Relaxed structures from a DFT study of interstitial Li at the Ga core of the perfect 60° dislocation in GaP (F-43m)

They can include metastable forms and reference structures, such as a clean host or a free molecule. Learned potentials proposed many of the starting structures, and made any amorphous part.

The defect in the dipole's cell (Ga288LiP288, charge +1), relaxed in r2SCAN:
577
Lattice="18.2202 -18.9769 -0.8794 21.7806 18.9769 0.4988 0 0 15.4207" pbc="T T T"
P 23.848 -0.401 -0.222
P 22.107 -3.566 0.002
Ga 17.611 -2.765 -0.014
P 20.062 -6.723 0.145
Ga 22.274 -5.935 0.133
P 15.465 -3.606 0.068
Ga 24.302 -2.734 0.054
P 19.857 -16.21 0.192
Ga 15.51 -15.414 0.247
Ga 22.145 -15.415 0.192
P 22.3 -13.041 0.219
Ga 24.571 -12.285 0.237
Ga 17.868 -12.249 0.246
P 17.905 -9.888 0.246
P 24.62 -9.884 0.216
Ga 20.119 -9.09 0.205
P 26.884 -6.655 0.202
Ga 15.632 -5.952 0.203
P 29.177 -3.287 0.194
P 15.653 -13.056 0.304
Ga 26.873 -9.086 0.259
Ga 29.134 -5.757 0.261
P 10.659 -0.657 0.267
Ga 13.526 -9.117 0.36
P 13.468 -6.79 0.361
Ga 11.182 -2.927 0.388
P 11.329 -9.894 0.482
Ga 31.642 -2.619 0.48
Ga 9.106 -6.131 0.589
P 38.897 -0.418 0.637
P 6.883 -6.783 0.694
P 9.094 -3.843 0.709
P 32.255 -0.303 0.709
Ga 34.572 0.433 0.668
Ga 4.983 -2.75 0.844
P 35.066 2.764 0.806
Ga 33.122 6.773 0.924
P 5.52 -0.431 1.038
Ga 7.868 0.295 1.046
Ga 1.179 0.422 1.012
Ga 30.908 3.818 0.965
P 30.897 6.111 1.022
P 8.489 2.628 1.108
P 28.75 3.007 1.116
Ga 28.668 9.882 1.124
Ga 10.908 3.311 1.231
P 10.88 5.771 1.213
Ga 26.498 6.811 1.198
P 13.134 9.082 1.236
P 26.462 9.133 1.217
P 24.336 5.955 1.308
Ga 13.125 6.653 1.283
P 19.874 9.081 1.331
Ga 15.391 9.874 1.305
Ga 22.09 9.887 1.307
P 22.147 12.247 1.337
P 15.455 12.269 1.314
Ga 24.364 13.066 1.298
P 15.619 2.729 1.41
Ga 17.832 3.545 1.438
Ga 24.459 3.608 1.367
P 17.693 5.916 1.359
Ga 19.909 6.715 1.356
Ga 17.728 13.036 1.354
P 17.924 15.405 1.417
P 24.535 15.421 1.377
Ga 20.212 16.216 1.422
P 13.86 -0.512 1.494
P 22.312 2.758 1.453
Ga 16.006 0.371 1.592
P 20.522 -0.418 1.677
P 27.161 -0.331 1.706
Ga 22.685 0.415 1.666
P 18.751 -3.572 1.934
Ga 20.932 -2.765 1.903
P 25.572 -3.51 1.982
Ga 14.342 -2.81 1.976
Ga 27.825 -2.643 2.04
Ga 29.075 0.877 1.967
Ga 18.791 -15.406 2.127
Ga 21.194 -12.248 2.147
P 21.242 -9.875 2.134
Ga 23.48 -9.093 2.133
P 16.742 -6.741 2.13
P 23.444 -6.709 2.07
Ga 18.929 -5.932 2.065
Ga 25.676 -5.898 2.1
P 16.544 -16.229 2.161
P 18.954 -13.041 2.166
Ga 14.601 -12.238 2.245
P 27.998 -9.919 2.201
Ga 16.808 -9.093 2.178
P 30.267 -6.613 2.214
P 14.614 -9.899 2.273
Ga 12.37 -6.029 2.305
P 12.253 -3.711 2.293
Ga 10.228 -9.156 2.432
Ga 32.559 -5.883 2.354
P 32.72 -3.495 2.409
P 10.201 -6.852 2.49
Ga 35.072 -2.748 2.469
Ga 5.844 -5.968 2.646
P 35.578 -0.414 2.584
Ga 37.868 0.406 2.573
P 5.931 -3.631 2.747
Ga 8.142 -2.972 2.676
Ga 31.366 0.7 2.679
Ga 34.105 3.648 2.752
P 34.177 5.975 2.83
P 2.209 -0.399 2.933
P 31.902 2.969 2.862
P 8.761 -0.706 2.998
Ga 4.501 0.41 2.963
P 5.013 2.749 2.996
Ga 7.364 3.47 3.03
Ga 29.805 6.841 2.972
P 29.774 9.147 3.029
Ga 27.651 3.767 3.065
P 7.466 5.87 3.05
P 27.61 6.075 3.108
Ga 9.749 6.62 3.12
Ga 12.007 9.922 3.141
P 12.17 2.609 3.196
P 14.302 5.887 3.232
Ga 23.227 6.743 3.239
P 16.519 9.08 3.241
P 23.185 9.095 3.227
Ga 25.379 9.914 3.16
P 25.413 12.253 3.209
Ga 12.615 0.238 3.312
P 25.571 2.811 3.298
Ga 14.404 3.494 3.298
P 21.036 5.926 3.288
Ga 16.54 6.696 3.274
Ga 18.76 9.869 3.259
P 18.826 12.24 3.279
Ga 21.068 13.043 3.274
P 21.264 15.406 3.339
Ga 23.512 16.239 3.32
P 18.997 2.752 3.389
Ga 21.182 3.567 3.365
P 17.189 -0.425 3.566
P 23.847 -0.408 3.63
Ga 19.359 0.399 3.565
Ga 25.976 0.489 3.583
Ga 17.61 -2.765 3.839
P 15.464 -3.606 3.923
P 22.114 -3.563 3.856
Ga 24.324 -2.749 3.86
P 19.857 -16.209 4.047
Ga 22.145 -15.415 4.047
P 20.063 -6.722 3.999
P 26.879 -6.649 4.043
Ga 22.276 -5.932 3.979
P 29.166 -3.29 4.028
Ga 15.509 -15.415 4.101
P 22.3 -13.04 4.073
Ga 24.572 -12.283 4.091
Ga 17.868 -12.249 4.1
P 17.905 -9.888 4.101
P 24.621 -9.882 4.068
Ga 20.119 -9.09 4.058
Ga 26.873 -9.078 4.107
Ga 15.632 -5.952 4.057
Ga 29.131 -5.754 4.109
P 10.658 -0.657 4.122
P 15.653 -13.056 4.158
Ga 13.526 -9.117 4.215
P 13.468 -6.79 4.216
Ga 11.182 -2.926 4.243
P 11.329 -9.894 4.337
Ga 31.629 -2.625 4.327
Ga 9.106 -6.13 4.444
P 6.884 -6.783 4.549
P 38.897 -0.418 4.492
Ga 34.568 0.431 4.522
P 9.094 -3.843 4.564
P 32.252 -0.307 4.562
Ga 4.983 -2.75 4.699
P 35.065 2.763 4.66
Ga 30.908 3.818 4.82
Ga 33.122 6.773 4.778
P 5.521 -0.431 4.892
Ga 7.868 0.295 4.901
Ga 1.179 0.422 4.866
P 30.897 6.111 4.877
P 8.489 2.629 4.963
P 28.75 3.008 4.971
Ga 28.668 9.882 4.979
Ga 10.908 3.313 5.085
P 10.88 5.771 5.066
Ga 13.124 6.656 5.137
Ga 26.498 6.811 5.052
P 13.132 9.085 5.088
P 26.462 9.133 5.072
Ga 24.459 3.609 5.218
P 17.693 5.916 5.214
P 24.336 5.955 5.162
Ga 19.909 6.715 5.211
P 19.874 9.081 5.187
Ga 15.388 9.877 5.159
Ga 22.09 9.887 5.163
P 22.147 12.247 5.192
P 15.452 12.271 5.166
Ga 17.725 13.036 5.208
Ga 24.364 13.066 5.153
P 24.535 15.421 5.232
P 13.86 -0.512 5.35
P 15.619 2.729 5.265
P 22.311 2.759 5.306
Ga 17.832 3.546 5.293
P 17.922 15.405 5.269
Ga 20.21 16.216 5.276
Ga 16.006 0.371 5.447
P 20.52 -0.418 5.531
Ga 22.683 0.416 5.51
P 27.161 -0.331 5.554
Ga 20.93 -2.764 5.748
P 18.75 -3.572 5.788
P 25.573 -3.511 5.825
Ga 14.342 -2.81 5.832
Ga 29.075 0.877 5.819
P 23.443 -6.709 5.92
Ga 18.928 -5.932 5.917
Ga 25.675 -5.898 5.939
Ga 27.825 -2.643 5.874
P 16.544 -16.229 6.016
Ga 18.791 -15.406 5.982
P 18.954 -13.041 6.021
Ga 21.194 -12.248 6.001
P 21.241 -9.875 5.988
Ga 16.808 -9.093 6.033
Ga 23.479 -9.094 5.984
P 16.742 -6.741 5.985
Ga 14.601 -12.238 6.1
P 14.614 -9.899 6.128
P 27.998 -9.921 6.05
P 30.266 -6.613 6.066
P 12.253 -3.711 6.149
Ga 12.371 -6.029 6.161
Ga 32.559 -5.883 6.207
Ga 10.228 -9.156 6.287
P 10.201 -6.852 6.345
P 32.72 -3.495 6.258
Ga 35.072 -2.748 6.321
P 35.579 -0.414 6.438
Ga 37.869 0.406 6.427
Ga 5.844 -5.968 6.501
Ga 8.142 -2.972 6.531
Ga 31.367 0.699 6.53
P 5.931 -3.631 6.602
Ga 34.105 3.648 6.607
P 31.901 2.969 6.717
P 34.177 5.975 6.685
P 2.209 -0.399 6.788
Ga 4.501 0.409 6.818
Ga 29.806 6.841 6.827
P 8.761 -0.705 6.853
P 5.013 2.749 6.851
Ga 7.364 3.47 6.885
Ga 27.651 3.769 6.917
P 7.466 5.87 6.904
P 29.774 9.147 6.885
P 27.609 6.077 6.962
Ga 9.75 6.619 6.973
Ga 12.008 9.922 6.995
Ga 25.379 9.914 7.015
P 12.17 2.61 7.05
P 14.302 5.887 7.086
P 21.037 5.926 7.143
Ga 16.54 6.697 7.129
Ga 23.228 6.742 7.094
P 16.519 9.08 7.094
P 23.185 9.094 7.083
Ga 18.759 9.869 7.114
P 18.825 12.24 7.132
P 25.413 12.253 7.064
Ga 21.068 13.044 7.129
Ga 12.615 0.238 7.167
P 18.998 2.753 7.245
P 25.57 2.814 7.152
Ga 14.404 3.494 7.152
Ga 21.182 3.567 7.219
P 21.263 15.406 7.194
Ga 23.512 16.239 7.174
P 17.189 -0.425 7.421
Ga 19.358 0.4 7.419
Ga 25.974 0.495 7.424
P 23.844 -0.398 7.481
P 22.104 -3.566 7.709
Ga 17.611 -2.765 7.694
Ga 24.298 -2.737 7.666
Ga 22.271 -5.936 7.824
P 15.465 -3.606 7.778
P 19.857 -16.21 7.902
Ga 22.145 -15.416 7.901
P 22.299 -13.041 7.928
Ga 24.571 -12.287 7.945
P 24.62 -9.885 7.921
Ga 20.118 -9.091 7.912
P 20.059 -6.724 7.853
P 26.885 -6.659 7.882
Ga 15.633 -5.952 7.913
P 29.179 -3.289 7.864
Ga 15.51 -15.414 7.956
P 15.653 -13.056 8.013
Ga 17.868 -12.249 7.955
P 17.905 -9.888 7.956
Ga 26.873 -9.089 7.956
Ga 29.134 -5.755 7.96
P 10.659 -0.657 7.978
Ga 13.526 -9.117 8.07
P 13.468 -6.79 8.072
Ga 11.182 -2.926 8.098
P 11.33 -9.893 8.193
Ga 31.642 -2.62 8.175
Ga 9.106 -6.13 8.299
P 38.897 -0.418 8.346
P 6.883 -6.783 8.404
P 9.094 -3.843 8.419
P 32.256 -0.304 8.414
Ga 34.572 0.432 8.376
P 35.066 2.764 8.515
Ga 4.983 -2.75 8.554
Ga 33.123 6.774 8.633
P 5.52 -0.431 8.747
Ga 1.179 0.422 8.721
Ga 30.91 3.82 8.674
P 30.898 6.113 8.732
Ga 7.868 0.295 8.756
P 8.489 2.629 8.818
P 28.749 3.017 8.827
Ga 28.668 9.882 8.834
Ga 10.908 3.311 8.94
P 10.881 5.771 8.92
Ga 26.499 6.811 8.907
P 13.134 9.082 8.94
P 26.462 9.133 8.927
P 24.337 5.953 9.018
Ga 13.125 6.653 8.991
P 19.874 9.081 9.042
Ga 15.39 9.875 9.014
Ga 22.09 9.887 9.018
P 22.147 12.247 9.047
P 15.454 12.27 9.018
Ga 24.364 13.066 9.008
P 15.619 2.729 9.12
Ga 17.832 3.546 9.148
Ga 24.461 3.606 9.075
P 17.693 5.916 9.069
Ga 19.91 6.715 9.067
Ga 17.728 13.036 9.062
P 17.922 15.405 9.123
P 24.534 15.421 9.087
Ga 20.211 16.216 9.131
P 13.861 -0.512 9.205
P 22.312 2.76 9.162
Ga 16.007 0.371 9.302
P 20.52 -0.417 9.387
P 27.155 -0.309 9.405
Ga 22.682 0.417 9.368
P 18.75 -3.572 9.644
Ga 20.93 -2.762 9.607
P 25.558 -3.51 9.662
Ga 14.343 -2.81 9.687
Ga 27.844 -2.593 9.674
Ga 29.081 0.887 9.664
Ga 18.792 -15.406 9.837
P 21.238 -9.878 9.843
Ga 23.476 -9.105 9.836
P 16.743 -6.741 9.841
P 23.425 -6.718 9.774
Ga 18.93 -5.932 9.774
Ga 25.65 -5.941 9.751
P 16.544 -16.229 9.871
P 18.953 -13.042 9.876
Ga 21.193 -12.251 9.856
P 28 -9.923 9.902
Ga 16.808 -9.093 9.888
P 30.276 -6.622 9.91
Ga 14.601 -12.237 9.955
P 14.614 -9.899 9.983
Ga 12.371 -6.029 10.016
P 12.253 -3.71 10.004
Ga 10.228 -9.155 10.142
Ga 32.569 -5.888 10.062
P 32.722 -3.498 10.109
P 10.201 -6.852 10.2
Ga 35.079 -2.747 10.177
P 35.579 -0.413 10.293
Ga 37.87 0.406 10.283
Ga 5.844 -5.968 10.356
Ga 8.142 -2.972 10.387
Ga 31.369 0.699 10.381
P 5.931 -3.631 10.457
Ga 34.106 3.649 10.461
P 34.177 5.975 10.54
P 2.209 -0.399 10.643
P 31.902 2.969 10.572
P 8.761 -0.706 10.709
Ga 4.501 0.409 10.673
P 5.013 2.749 10.706
Ga 7.364 3.468 10.74
Ga 29.806 6.842 10.683
P 29.774 9.147 10.74
Ga 27.651 3.77 10.776
P 7.465 5.869 10.759
P 27.609 6.078 10.819
Ga 9.75 6.612 10.828
Ga 12.014 9.912 10.849
P 12.17 2.609 10.905
P 14.302 5.886 10.941
Ga 23.228 6.741 10.95
P 16.519 9.08 10.95
P 23.185 9.094 10.938
Ga 25.379 9.913 10.87
P 25.413 12.253 10.919
Ga 12.616 0.238 11.022
P 25.572 2.81 11.01
Ga 14.404 3.493 11.008
P 21.037 5.925 10.999
Ga 16.54 6.696 10.984
Ga 18.76 9.869 10.969
P 18.826 12.24 10.987
Ga 21.068 13.043 10.984
P 21.263 15.406 11.049
Ga 23.512 16.239 11.029
P 18.998 2.752 11.1
Ga 21.182 3.566 11.076
P 17.189 -0.425 11.277
P 23.846 -0.396 11.34
Ga 19.359 0.4 11.276
Ga 25.979 0.491 11.298
P 15.465 -3.606 11.633
P 22.103 -3.567 11.567
Ga 17.611 -2.765 11.55
Ga 24.293 -2.729 11.566
P 20.062 -6.723 11.71
Ga 22.275 -5.934 11.693
Li 26.828 -4.24 11.652
P 29.158 -3.285 11.739
P 19.856 -16.21 11.758
Ga 15.511 -15.414 11.812
Ga 22.145 -15.417 11.757
P 22.297 -13.043 11.784
Ga 24.569 -12.293 11.801
Ga 17.869 -12.249 11.811
P 17.905 -9.887 11.811
P 24.611 -9.889 11.78
Ga 20.119 -9.091 11.769
Ga 26.871 -9.139 11.819
P 26.874 -6.681 11.755
Ga 15.633 -5.952 11.768
Ga 29.185 -5.801 11.826
P 10.659 -0.657 11.833
P 15.653 -13.056 11.869
Ga 13.526 -9.117 11.925
P 13.468 -6.79 11.927
P 11.33 -9.893 12.048
Ga 11.182 -2.926 11.953
Ga 31.696 -2.615 12.043
Ga 9.106 -6.13 12.154
P 38.897 -0.418 12.202
Ga 34.576 0.435 12.232
P 6.883 -6.783 12.26
P 9.094 -3.843 12.274
P 32.255 -0.295 12.272
Ga 4.983 -2.751 12.409
P 35.067 2.766 12.371
Ga 30.91 3.819 12.53
Ga 33.123 6.773 12.489
P 5.52 -0.432 12.603
Ga 7.868 0.295 12.611
Ga 1.179 0.422 12.577
P 30.898 6.112 12.587
P 8.489 2.628 12.674
P 28.75 3.014 12.683
Ga 28.668 9.882 12.689
Ga 10.908 3.31 12.796
P 10.88 5.77 12.777
Ga 13.125 6.652 12.847
Ga 26.498 6.811 12.763
P 13.135 9.082 12.798
P 26.462 9.133 12.782
Ga 24.46 3.607 12.932
P 17.693 5.916 12.925
P 24.337 5.953 12.873
Ga 19.91 6.715 12.922
P 19.874 9.081 12.897
Ga 15.392 9.874 12.87
Ga 22.09 9.887 12.873
P 22.147 12.247 12.902
P 15.455 12.269 12.876
Ga 17.729 13.036 12.918
Ga 24.364 13.066 12.863
P 24.534 15.421 12.942
P 15.619 2.728 12.975
P 22.312 2.758 13.018
Ga 17.832 3.545 13.004
P 17.923 15.405 12.98
Ga 20.212 16.216 12.987
P 13.861 -0.512 13.06
P 20.521 -0.418 13.243
Ga 16.007 0.371 13.158
Ga 22.683 0.415 13.231
P 27.164 -0.321 13.278
P 18.751 -3.572 13.5
Ga 14.343 -2.81 13.542
Ga 20.93 -2.762 13.468
Ga 29.079 0.888 13.534
P 23.434 -6.713 13.636
Ga 18.93 -5.932 13.631
P 25.559 -3.496 13.581
P 16.544 -16.229 13.727
Ga 18.792 -15.406 13.693
P 18.953 -13.042 13.732
Ga 21.193 -12.25 13.713
P 21.24 -9.876 13.7
Ga 16.808 -9.093 13.744
Ga 23.477 -9.1 13.702
P 16.743 -6.741 13.696
Ga 25.663 -5.924 13.698
Ga 27.86 -2.601 13.655
Ga 14.601 -12.237 13.81
P 14.614 -9.899 13.838
P 28 -9.923 13.772
P 30.277 -6.623 13.794
Ga 12.37 -6.029 13.871
Ga 32.571 -5.888 13.921
P 12.253 -3.711 13.859
Ga 10.228 -9.156 13.997
P 32.727 -3.499 13.983
Ga 35.081 -2.747 14.035
P 10.201 -6.852 14.055
P 35.579 -0.412 14.15
Ga 37.87 0.406 14.139
Ga 5.844 -5.968 14.211
Ga 8.142 -2.972 14.242
Ga 31.369 0.701 14.247
P 5.931 -3.631 14.312
Ga 34.106 3.649 14.318
P 31.903 2.971 14.428
P 34.177 5.975 14.396
P 2.208 -0.399 14.499
Ga 4.501 0.409 14.528
Ga 29.806 6.841 14.538
P 8.761 -0.705 14.564
P 5.013 2.749 14.562
Ga 7.364 3.468 14.596
Ga 27.65 3.77 14.633
P 7.465 5.869 14.616
P 29.774 9.147 14.595
P 27.609 6.077 14.674
Ga 9.75 6.612 14.686
Ga 12.014 9.911 14.709
Ga 25.379 9.914 14.726
P 12.169 2.609 14.761
P 14.302 5.886 14.797
Ga 16.54 6.696 14.839
Ga 23.227 6.742 14.805
P 16.519 9.08 14.806
P 23.185 9.094 14.793
Ga 18.76 9.869 14.825
P 18.826 12.24 14.844
P 25.413 12.253 14.775
Ga 21.068 13.043 14.84
Ga 12.615 0.238 14.878
P 25.571 2.812 14.866
Ga 14.404 3.493 14.863
Ga 21.182 3.566 14.932
P 21.037 5.926 14.854
P 21.263 15.406 14.905
Ga 23.512 16.239 14.885
P 18.998 2.752 14.955
P 17.189 -0.425 15.132
Ga 19.359 0.399 15.133
Ga 25.979 0.494 15.161
